DFT results

Crystal  Symmetry  System  Theory  Remark  Upper cutoff frequency for 50% of the cumulative phonon thermal conductivity [THz]  Phonon mean free path at 50% cumulative thermal conductivity [nm]
zinc blende GaP  -  zinc in an interstitial position (Zn(i)), charge +2, no free-carrier scattering, 1e20 defects/cm³, 300 K, relaxation-time approximation  r²SCAN + T-matrix and Boltzmann transport  this method missed its lab check on dopants that give free carriers; the defect's scattering is probably a little low  1.4  640
zinc blende GaAs  -  antimony incorporated on the arsenic sublattice (Sb(As)), neutral, 1e20 defects/cm³, 300 K, relaxation-time approximation  HSE06 (partly with r²SCAN force constants) + T-matrix and Boltzmann transport  the same calculation in r2SCAN missed its lab check  1.7  210
wurtzite ZnO  P63mc, no. 186  aluminum incorporated on the zinc sublattice (Al(Zn)), charge +1, no free-carrier scattering, 1e20 defects/cm³, 300 K, relaxation-time approximation  PBEsol (partly with r²SCAN force constants) + T-matrix and Boltzmann transport  the same calculation in r2SCAN missed its lab check on dopants that give free carriers; the defect's scattering is probably a little low  1.9  140
4H-SiC  P63mc  interstitial Li, 4H polytype, charge +1, no free-carrier scattering, 1e20 defects/cm³, 300 K, relaxation-time approximation  HSE06 (partly with r²SCAN force constants) + T-matrix and Boltzmann transport  the same calculation in r2SCAN missed its lab check on dopants that give free carriers; the defect's scattering is probably a little low  4.3  1100
BN  F-43m  interstitial P, charge +3, no free-carrier scattering, 1e20 defects/cm³, 300 K, relaxation-time approximation  HSE06 (partly with r²SCAN force constants) + T-matrix and Boltzmann transport  the same calculation in r2SCAN missed its lab check on dopants that give free carriers; the defect's scattering is probably a little low; from a small supercell, whose images affect the defect strongly  4.9  890
diamond cubic Si  Fd-3m, no. 227  platinum in an interstitial position (Pt(i)), neutral, 1e20 defects/cm³, 300 K, relaxation-time approximation  PBEsol (partly with r²SCAN force constants) + T-matrix and Boltzmann transport  the same calculation in r2SCAN missed its lab check; from a small supercell, whose images affect the defect strongly; rough, as an atom is too loosely held to be harmonic; rough, as it relaxed to another structure than r2SCAN's; that move may be an artifact of one k-point; rough, as its distortion may be an artifact of one k-point  3.6  52
diamond (C)  -  substitutional gold dopant (Au(C)), charge -1, 2 unpaired electrons, no free-carrier scattering, 1e20 defects/cm³, 300 K, relaxation-time approximation  HSE06 (partly with r²SCAN force constants) + T-matrix and Boltzmann transport  the same calculation in r2SCAN missed its lab check on dopants that give free carriers; leaves out scattering by the defect's spin or reorientation; rough, as its spin state depends on the k-points  17  69
β-Si3N4  P63/m  Sn on Si's site, charge -2, Sn relaxed off the site, like an interstitial beside a vacancy, no free-carrier scattering, 1e20 defects/cm³, 300 K, relaxation-time approximation  r²SCAN + T-matrix and Boltzmann transport  this method missed its lab check on dopants that give free carriers; the defect's scattering is probably a little low; this method makes the pure crystal's conductivity far too high  3.4  120
wurtzite AlN  P63mc  interstitial Fe, neutral, 2 unpaired electrons, 1e20 defects/cm³, 300 K, relaxation-time approximation  r²SCAN + T-matrix and Boltzmann transport  this method missed its lab check; leaves out scattering by the defect's spin or reorientation  3.1  380
zinc blende Ge0.5Si0.5  F-43m, no. 216  bismuth incorporated on the silicon sublattice (Bi(Si)), ordered model, charge +1, no free-carrier scattering, 1e20 defects/cm³, 300 K, relaxation-time approximation  r²SCAN + T-matrix and Boltzmann transport  this method missed its lab check on dopants that give free carriers; the real, disordered material conducts heat much less well  2.6  100
zinc blende InP  -  nickel in an interstitial position (Ni(i)), neutral, 1e20 defects/cm³, 300 K, relaxation-time approximation  PBEsol (partly with r²SCAN force constants) + T-matrix and Boltzmann transport  the same calculation in r2SCAN missed its lab check  0.90  510
rutile GeO2  P42/mnm  N on O's site, neutral, 1 unpaired electron, 1e20 defects/cm³, 300 K, relaxation-time approximation  r²SCAN + T-matrix and Boltzmann transport  this method missed its lab check; leaves out scattering by the defect's spin or reorientation  4.0  71
zinc blende BAs  -  nickel in an interstitial position (Ni(i)), neutral, 1e20 defects/cm³, 300 K, relaxation-time approximation  r²SCAN + T-matrix and Boltzmann transport  this method missed its lab check; rough, as an atom is too loosely held to be harmonic  4.9  180
diamond-cubic Ge  Fd-3m, no. 227  arsenic in an interstitial position (As(i)), charge -1, no free-carrier scattering, 1e20 defects/cm³, 300 K, relaxation-time approximation  PBEsol (partly with r²SCAN force constants) + T-matrix and Boltzmann transport  the same calculation in r2SCAN missed its lab check on dopants that give free carriers; from a small supercell, whose images affect the defect strongly; the host's gap nearly or wholly closes in this functional  0.81  970
monoclinic ZrO2  P21/c  Ga on Zr's site, charge -1, no free-carrier scattering, 1e20 defects/cm³, 300 K, relaxation-time approximation  PBEsol (partly with r²SCAN force constants) + T-matrix and Boltzmann transport  the same calculation in r2SCAN missed its lab check on dopants that give free carriers; the defect's scattering is probably a little low; the host's anharmonic force constants fit less well than usual  2.7  23
B1 MgO  -  hafnium incorporated on the magnesium sublattice (Hf(Mg)), charge +2, no free-carrier scattering, 1e20 defects/cm³, 300 K, relaxation-time approximation  HSE06 (partly with r²SCAN force constants) + T-matrix and Boltzmann transport  the same calculation in r2SCAN missed its lab check on dopants that give free carriers; the defect's scattering is probably a little low  6.7  21
wurtzite GaN  P63mc, no. 186  zirconium incorporated on the gallium sublattice (Zr(Ga)), charge +1, no free-carrier scattering, 1e20 defects/cm³, 300 K, relaxation-time approximation  HSE06 (partly with r²SCAN force constants) + T-matrix and Boltzmann transport  the same calculation in r2SCAN missed its lab check on dopants that give free carriers; the defect's scattering is probably a little low; from a small supercell, whose images affect the defect strongly  2.5  470
ZnInGaO4  R3m, no. 160  germanium incorporated on the zinc sublattice (Ge(Zn)), ordered model, charge +2, no free-carrier scattering, 1e20 defects/cm³, 300 K, relaxation-time approximation  PBEsol (partly with r²SCAN force constants) + T-matrix and Boltzmann transport  the same calculation in r2SCAN missed its lab check on dopants that give free carriers; the defect's scattering is probably a little low; the real, disordered material conducts heat much less well  1.4  220
cubic BP  -  carbon incorporated on the boron sublattice (C(B)), charge +1, no free-carrier scattering, 1e20 defects/cm³, 300 K, relaxation-time approximation  r²SCAN + T-matrix and Boltzmann transport  this method missed its lab check on dopants that give free carriers  5.4  610
β-Ga2O3  C2/m  C on O's site, threefold (two tetrahedral Ga neighbors) O site, charge +4, C relaxed off the site, like an interstitial beside a vacancy, no free-carrier scattering, 1e20 defects/cm³, 300 K, relaxation-time approximation  r²SCAN + T-matrix and Boltzmann transport  this method missed its lab check on dopants that give free carriers; the defect's scattering is probably a little low; rough, as a distortion around the defect is nearly unstable  1.7  50
zinc blende InAs  -  scandium incorporated on the indium sublattice (Sc(In)), neutral, 1e20 defects/cm³, 300 K, relaxation-time approximation  HSE06 (partly with r²SCAN force constants) + T-matrix and Boltzmann transport  the same calculation in r2SCAN missed its lab check  0.98  380
alpha-Al2O3  R-3c  Cu on Al's site, charge -2, Cu relaxed off the site, no free-carrier scattering, 1e20 defects/cm³, 300 K, relaxation-time approximation  PBEsol (partly with r²SCAN force constants) + T-matrix and Boltzmann transport  the same calculation in r2SCAN missed its lab check on dopants that give free carriers; the defect's scattering is probably a little low; may not be converged in the phonon mesh  4.6  37
zinc blende AlP  -  silicon incorporated on the aluminum sublattice (Si(Al)), charge +1, no free-carrier scattering, 1e20 defects/cm³, 300 K, relaxation-time approximation  PBEsol (partly with r²SCAN force constants) + T-matrix and Boltzmann transport  the same calculation in r2SCAN missed its lab check on dopants that give free carriers; the defect's scattering is probably a little low  2.5  340
bixbyite In2O3  Ia-3  S on O's site, neutral, 1e20 defects/cm³, 300 K, relaxation-time approximation  PBEsol (partly with r²SCAN force constants) + T-matrix and Boltzmann transport  the same calculation in r2SCAN missed its lab check  1.4  120